First-principles data

crystal & space group & system & functional & result \\
\hline
Ga₃AlB₃N₇ & R3m, No. 160 & at 4 GPa & r²SCAN & computed min. direct gap 3.805 eV \\
Zr-Au-Ga compound Zr₃Au₂Ga & P4/mmm, No. 123 & - & PET-OMat-S (machine-learned potential) & modulus of rigidity (Hill average) 30.73 GPa; VRH Young's modulus 84.80 GPa; elastic modulus C11 122.9 GPa; elastic modulus C12 107.1 GPa; elastic modulus C13 111.6 GPa; elastic modulus C33 173.4 GPa \\